DFT results

DFT-PBEsol predicts that the ordered Zr0.5Ti0.5O2 (010) surface in Pc, monoclinic (d_slab = 5.0 Å) has a CBM depth below vacuum of 4.41 eV.

r²SCAN+rVV10 predicts that ordered Sn0.75Ge0.25F2 in C2, monoclinic has an enthalpy of formation of -2.38 eV/atom.

MACE-MPA-0+D3(BJ) (machine-learned potential) gives W2MoS6 in Cm an enthalpy of formation of -0.97 eV/atom.

DFT-PBEsol gives ordered Cd0.5Mg0.125Zn0.375Se0.375Te0.625 in Pm, monoclinic a m_e* of 0.08 m_0.

PBE+D4 gives a neutral vacant In site (VIn) in In1 P1 (32 atoms/cell) (remark: doubtful: the moment doesn't fit the electron count, so bands are partly filled on this k-mesh) a total spin moment m_s of the cell of 1.885 Bohr magnetons and a largest atomic spin magnetic moment of 0.154 Bohr magnetons.

DFT (LDA) predicts that H6 K2 O6 Sn1 in R-3, rhombohedral (remark: doubtful: it includes the strain energy of another functional's geometry) has an enthalpy of formation of -1.61 eV/atom.

hybrid DFT (HSE06) gives a (100) thin film of Au1 Rb1 S1 (≈10-Å-thick layer) a CBM depth below vacuum of 1.92 eV.

DFT-PBEsol predicts that the MnP-type WP (001) surface in Pnma, orthorhombic (d_slab = 6.3 Å) has a density of states within about 0.2 eV of the Fermi energy of 0.834 states/eV per atom.

AM05 gives the corundum-type In2O3 (0001) surface in R-3c, rhombohedral (d_slab = 9.8 Å) a CBM depth below vacuum of 5.44 eV. Experiment gives In2O3 (Ia-3) an electron affinity of 4.5 eV.

DFT-PBEsol gives the hexagonal-diamond Ge (11-20) surface in P63/mmc, hexagonal (film thickness: 4.0 Å, termination: H) a CBM depth below vacuum of 2.71 eV.

DFT (r2SCAN) predicts that Cr1 Mn1 O4 in Cmmm, orthorhombic has a density of states within about 0.4 eV of the Fermi energy of 0.236 states/eV per atom, a spin polarisation near the Fermi level of -93.05 % and a largest atomic spin magnetic moment of 2.329 Bohr magnetons.

DFT-PBEsol predicts that the La1 O3 Y1 (11-20) surface in P-3m1, trigonal (d_slab = 7.6 Å) has a VBM depth below vacuum of 4.13 eV.